PdAg5HgIn (P4/mmm, no. 123) by r2SCAN => calculated density 11.18 g/cc, signed distance to the hull of all other phases (positive above) 33 meV atom⁻¹, cohesive energy 2.77 eV per atom, electronic density of states at the Fermi level N(EF) 0.30 per eV per atom
TiTcH (P4/mmm, no. 123) by r2SCAN => average volume per atom 10.7 Å^3/atom
RaNbO3 (R-3m) by r2SCAN => magnetic moment per atom 0.07 μ_B/atom
CaHgO2 (R-3m, no. 166), temperature: 300, bands: hse06, carriers: holes, doping: 19 by AMSET (r²SCAN's bands fitted to HSE06's, with spin-orbit coupling) => AMSET-predicted Seebeck coefficient α at nh = 10¹⁹ cm⁻³ and T = 300 K 323 μV/K
MgSnSb2Br4 (P3m1) by DD-r²SCANH with spin-orbit coupling => theoretical energy gap 1.56 eV
RbNbB6O12 (R-3c) by r²SCAN+rVV10 => magnetic moment per atom 0.00 μ_B/atom
LiSr3SbO6 (R-3c, no. 167), element: Sb by r²SCAN, harmonic => single-axis r.m.s. atomic displacement √⟨u²⟩ of Sb at T = 298 K (r2SCAN meta-GGA) 0.059 angstrom
BaZnO2 (P3121) by r2SCAN => maximum thickness-mode coupling k_t² for longitudinal bulk acoustic waves 3.2 %, largest d33 over all crystal orientations 11.4 pC/N, maximum longitudinal piezoelectric constant e33 0.73 C m⁻², largest g33 over all crystal orientations 85.1 mV m/N, hydrostatic charge constant (dh) 0.0 pC/N, largest shear component of the piezoelectric tensor dij 22.9 pC/N